Simulation summary

## Zn2Rh5Ti [I4/mmm], (100) facet, 5.9 Å film
MACE-MPA-0 (machine-learned potential) results
E_surf: 2.0 J/m^2

## FeSi [Pm-3m], (110) surface, 17.4 Å film
rMS-RPBEl results
remark: doubtful: it includes the strain energy of another functional's geometry
E_surf: 1.9 J/m^2